Computed values

HSE06@PBE gives SrSnS3 in R3m (at 4.5 GPa) a calculated band gap of 0.84 eV.

LDA (VWN) gives Mo$_7$Ti in P2/m (under +5.4% shear between [100] and [010]) a calculated band gap of 0.00 eV.

DFT-LDA gives Co$_7$Ti$_4$Ge$_3$Si$_3$ in R3m a calculated band gap of 0.00 eV.

HSE predicts that W2Hf2SeSTe6 in Pm has a calculated band gap of 0.00 eV.